DFT results

## amorphous MoO3 with 4.1 OH per nm² (a model of molybdenum's native oxide) versus amorphous SiO2 with 4.1 OH per nm², initial uptake of (1-ethyl-1,4-cyclohexadiene)(ethylbenzene)ruthenium with no inhibitor, precursor at 10 Pa
transition-state theory on rev-vdW-DF2//r2SCAN+rVV10 (no better than guessing on published processes) results
remark: this method missed its lab check on sticking probabilities; first steps on ideal surfaces, not a film's selectivity; one patch of a glass that a learned potential made; the limits are for a further step that takes 1 s or no time; the reference surface relaxed to a lower form; the slab has a lower form; this approach missed its lab check on selectivity; uptake on SiO2 is rough; uptake on oxidised Mo may be too high
lower bound on log₁₀(r_Mo,ox/r_SiO2) for oxidized Mo at 150 °C: 0.5
lower bound on log₁₀(r_Mo,ox/r_SiO2) for oxidized Mo at 250 °C: 0.9
lower bound on log₁₀(r_Mo,ox/r_SiO2) for oxidized Mo at 350 °C: 0.9
log10(r_ox-Mo/r_SiO2) upper bound (150 °C): 6.6
log10(r_ox-Mo/r_SiO2) upper bound (250 °C): 8.7
log10(r_ox-Mo/r_SiO2) upper bound (350 °C): 8.1